Computed values

| Crystal | Case | Functional | Remark | Result |
|---|---|---|---|---|
| freestanding HfO2 membrane with (010) faces and 6 cation layers, derived from the antipolar orthorhombic Pbca polymorph | indexed on a 10.0 × 5.2 × 5.0 Å cell, at +3% biaxial strain, bare | r2SCAN+rVV10 | not checked against measurements; it may have no barrier to the lower form; only metastable | surface energy (mean of both faces, relative to the equally strained crystal) 1.87 J/m2; energy relative to the bulk monoclinic (P21/c) phase without strain 623.6 meV per cation; energy above the lowest structure found for this film 55 meV per cation; magnitude of the difference between its faces' vacuum levels 0.00 eV |
| one Pt atom adsorbed on the Ir(111) slab with an applied equibiaxial tensile strain of 1.5% | - | r2SCAN+rVV10 | not checked against measurements | hopping diffusion barrier in the easiest direction 0.271 eV |